Computed values

cubic Al₃GaP₄ [P4̄3m], Ge substituting for Ga (Ge_Ga), atomically ordered alloy by DD-RSH-CAM (remark: a lower state may be missing; a further charge may be stable; this method missed its lab check) -> highest stable charge 1 e, lowest stable charge 0.00 e
orthorhombic-phase Hf₀.₅Zr₀.₅O₂ with TiN(111) top and bottom electrodes and 5.6 O atoms added per nm², Ti atom (bonded to 3 N at 2.08 to 2.09 Å and 2 O at 2.17 to 2.28 Å; 3.3 Å from the defect's centre; in the electrode's outer plane that the polarization points towards) at H on O's site (1.9 Å into the orthorhombic Hf0.5Zr0.5O2 from the electrode's outer plane that the polarization points towards) in a stack by r²SCAN ΔSCF (remark: atoms' shifts narrowly missed their lab check; one small model of the interface; the oxide has a head-to-head domain wall) -> core-level Ti 2p binding-energy shift (relative to the same atom without the defect) -0.16 eV
tetragonal germanium dioxide, Ta substituting for Ge (Ta_Ge), ground-state structure at each charge state q by DD-r²SCAN (remark: not checked against measurements) -> relaxation volume (charge 0) 8.3 Å³
wurtzite GaN with Be on 4.17% of the cation sites and Hf on 4.17% of the cation sites, stress-free, one quasi-random Ga44Be2Hf2N48 cell by LDA (remark: not checked against measurements) -> electromechanical coupling kt² 1.9 %
H₃PO₄-promoted Si–O bond cleavage by water in the titanium silicate cluster SiF₃-OTi(OH)₃ in aqueous solution, 3 extra explicit H2O, [etchant] = 1 M, associative pathway by ωB97M-V/SMD//B3LYP-D4 (remark: this method missed its lab check; includes the metal's uptake of water; the metal may hold too few waters; forms with a further bridge, which can be much lower, were left out) -> electronic energy of the reactant complex relative to the separated reactants -95.0 kJ/mol, electronic energy of the first transition state relative to the separated reactants (Si-O forms) -78.3 kJ/mol, electronic energy of the first intermediate relative to the separated reactants (adduct) -88.8 kJ/mol, electronic energy of the second transition state relative to the separated reactants (H transfer) -77.5 kJ/mol, electronic energy of the second intermediate relative to the separated reactants (adduct) -102.9 kJ/mol, electronic energy of the third transition state relative to the separated reactants (Si-O forms) -70.8 kJ/mol
bilayer of SnSSe (S-Sn-Se from the bottom) in AbC BcA stacking, site letters run upward through the stack, cations lowercase and anions uppercase by rev-vdW-DF2 with spin-orbit coupling (remark: not checked against measurements) -> theoretical band gap 0.33 eV
Zn2SnO4 [P4122], interstitial Co, in the growth that favours it most, with chemical potentials relative to the elements of 0 eV for Co by r²SCAN with HSE06 band edges (remark: a lower state may be missing; the guest may have taken a host atom's site; not checked against measurements) -> formation energy with Fermi level at valence band top (charge +3) -5.21 eV, formation energy with Fermi level at valence band top (charge +2) -3.19 eV, formation energy with Fermi level in mid gap -0.31 eV
OH-terminated α-cristobalite SiO₂(101) with 4.9 single Si-OH groups per nm², band of the antisymmetric C-H stretch of CH2 bonded to C and Zn (one mode per cell) at the reacting site after the step O-SiMe3* + ZnEt2 → O-ZnEt* + SiMe3Et (earlier: SiMe3(NMe2) binds at O-H and loses NMe2 as HNMe2), A_cell = 1.6 nm² by PBEsol (remark: not checked against measurements; the product may have lower forms) -> infrared intensity (per cell, field normal to the surface) 1.2 km/mol
monoclinic HfO2 [P21/c], La on Hf's site next to N on O's site, charge -1, spin 1/2, on the O site with 4 Hf at a mean 2.20 Å, about C1 symmetry, nucleus: O with 2 Hf at 1.97 to 2.05 Å and 1 La at 2.23 Å, 4.45 Å from the atom with the most spin by HSE06 (remark: this charge is never the stable one) -> principal ¹⁷O hyperfine value (smallest in size) -5.26 MHz, principal ¹⁷O hyperfine value (middle in size) -5.39 MHz, principal ¹⁷O hyperfine value (largest in size) -14.2 MHz, core-polarization part of the isotropic ¹⁷O hyperfine coupling 2.34 MHz
P on Ta's site in amorphous TaB2, mean over sites by RPBE on r²SCAN geometries (remark: not checked against measurements; a learned potential made the glass; some hops differ from the host atom's; only 2 sites gave a value; sites were chosen for an easy hop of the host's atom) -> activation energy of the vacancy hop relative to Ta's own (barrier difference less binding) -1.87 eV
amorphous indium-gallium oxide (1:2 In:Ga), O atom (bonded to 3 Ga; 2.57 Å from the defect) at interstitial H (charge -1; as a hydroxyl; nearest metals Ga at 2.5 Å, Ga at 2.6 Å, In at 2.6 Å, Ga at 2.8 Å and In at 2.8 Å) by HSE06 on r²SCAN geometries (remark: such values missed their lab check; a learned potential made the glass; metals trap two of the electrons, and in HSE06 such forms are almost never as stable as charge +1; includes a lasting rearrangement of the glass) -> quadrupole coupling C_Q of ¹⁷O 4.23 MHz
a shorted capacitor of polar (Pca21) Hf0.5Zr0.5O2 (001) between Mo(110) electrodes, 8 cation planes thick, ordered alloy, bcc Mo strained to fit the film, abrupt single-domain model, polarization counted from cubic fluorite, with Pt in place of the metal of the electrode's first plane at its top interface by RPBE on r²SCAN+rVV10 geometries (remark: not checked against measurements; an electrode reconstructed) -> difference between the polarities in the two interfaces' mean electron barrier (polarized up minus down) 0.64 eV, energy difference between the polarities (polarized up minus down) -0.86 J/m²
SiF/Rh(100), lateral cell area: 1.16 nm² by r²SCAN+rVV10//rev-vdW-DF2 (remark: lies above a mixture of thinner and denser layers in rev-vdW-DF2) -> mean formation energy per adsorbate (2.6 per nm², against HF(g), SiH4(g) and H2(g)) -4.17 eV
tetragonal AlGaSb₂ [P4̄m2], Si substituting for Ga (Si_Ga), atomically ordered alloy by r²SCAN+rVV10 -> Bader charge of the Si atom (defect charge +1) 0.22 e
cubic titanium nitride [Fm3̄m], Be substituting for N (Be_N), rich limits from the elemental reference phases or the onset of spontaneous vacancy formation, neglecting secondary compound phases by RPBE on r²SCAN geometries (remark: not checked against measurements) -> solution energy (Ti-rich, Be from bulk Be) 2.20 eV, solution energy (N-rich, Be from bulk Be) 3.97 eV
Si(100)-(2×1) with every dimer capped by one OH and one H, the OH groups aligned on one side of the row, Cl atom (in Cl2S, which has no bond to the surface; bonded to S; one of 2 alike) of reacted SOCl2 (split into Cl2S (with no bond to the surface) and O (on Si)), θ = 0.85 nm⁻² by PBEsol ΔSCF on r²SCAN+rVV10 geometries (remark: its lab check passed, but had no case like this; the surface is metastable, as it has a lower form; other products may be lower; less sure, as electrons probably drifted into a level that the hole pulls down) -> core-level Cl 2p3/2 binding energy (from the vacuum level of the adsorbate-free surface, calibrated to one measured line) 204.63 eV
one Ta atom on substrate-free monolayer 1H-MoTe₂ with an isolated O_Te point defect in the top Te sublayer by RPBE on r²SCAN+rVV10 geometries (remark: not checked against measurements; the top is a crossing of two electronic states; the path crosses beside the opening; a trap on the path costs more to leave; from below, a trap on the path costs more to leave) -> barrier to pass through the sheet from where it lands (from above) 3.89 eV, barrier to pass through the sheet from where it lands (from below) 0.29 eV
SiO2 on the polar faces of GaN, O atom (bonded to 2 Si at 1.72 to 1.80 Å and 1 Ga at 1.96 Å; 0.8 Å from the defect's centre; 1.4 Å into the amorphous SiO2 from the interface at the N face (000-1) of GaN) at an O vacancy (charge +2; 1.7 Å into the amorphous SiO2 from the interface at the N face (000-1) of GaN) in a stack by HSE06 (remark: one small model of the interface; atoms move off their sites) -> intrinsic-atomic-orbital (IAO) charge of O (ground state) -0.80 e
bare GaN(10-10), ordered monolayer of the carboxylic acid C19H38O2 (R-COOH → RCOO* + H*, R = octadecyl, H* on a surface anion), 4.06 molecules per nm², 2 per cell by optB88-vdW on rev-vdW-DF2 geometries (remark: not checked against measurements) -> reaction energy per molecule (from the uncoated surface and the gas, negative if favourable) -5.23 eV
the reaction MoOCl4* → MoOCl3* + Cl* on Mo(321) precovered with 10.8 O per nm², 1.11 nm² cell by rev-vdW-DF2 (remark: this method missed its lab check on clean surfaces' barriers; the barrier may be too high, as the path starts above the reactants' lowest state; the layer rearranges into a higher form than its reference, and a lower one may exist; any barrier to entering the layer is left out) -> energy of the transition state relative to the gas-phase reactant -2.50 eV
oxygen vacancy with an added fluorine atom near the interface of amorphous Al₂O₃ deposited on β-Ga₂O₃(2̄01), a-Al₂O₃ side of interface 1, d = 1.4 Å by HSE06 (remark: one site in one model; a lower structure may be missing; not checked against measurements) -> passivation reaction energy (negative if exothermic) exchanging atoms with F2 molecules (Fermi level at mid-gap of β-Ga2O3) -4.63 eV, passivation reaction energy (negative if exothermic) from HF, releasing 1/2 H2 (Fermi level at mid-gap of β-Ga2O3) -1.72 eV
Si₃N₄ on polar GaN surfaces, Ga atom (bonded to 4 N at 1.85 to 1.99 Å; 2.5 Å from the defect's centre; 1.6 Å into the GaN from the interface at the N face (000-1) of GaN) at a Si dangling bond (backed by three N) (charge +1; 0.6 Å into the amorphous Si3N4 from the interface at the N face (000-1) of GaN) in a stack by r²SCAN ΔSCF on HSE06 geometries (remark: atoms' shifts narrowly missed their lab check; one small model of the interface) -> core-level Ga 2p binding-energy shift (relative to the same atom without the defect) 0.89 eV
aqueous conversion of [Sc(C2O4)2(H2O)3]⁻ (pentagonal bipyramidal, singlet, ligand bound by 4 carboxyl O) to [Sc(C2O4)2(H2O)4]⁻ (dodecahedral, singlet, ligand bound by 4 carboxyl O), balanced by liquid water; ligand, in any protonation state: oxalate by PBE0-D3(BJ)/SMD//B3LYP-D4 with no outer waters (remark: not checked against measurements) -> standard Gibbs energy change at 25 °C 26.9 kJ/mol
amorphous gallium-zinc oxide (1:2 Ga:Zn), Ga atom (with a share of the trapped electrons; neighbours O at 1.87, 1.91 and 1.93 Å; nearest metal Zn at 2.51 Å; 1.66 Å from the defect) at an O vacancy (charge 0; the missing O was bonded to 1 Ga and 3 Zn; nearest metals Zn at 1.4 Å, Ga at 1.7 Å, Zn at 1.9 Å, Zn at 2.4 Å and Zn at 3.4 Å) by r²SCAN (remark: such values missed their lab check; a learned potential made the glass) -> quadrupole coupling C_Q of ⁷¹Ga -15.1 MHz, field-gradient asymmetry η 0.52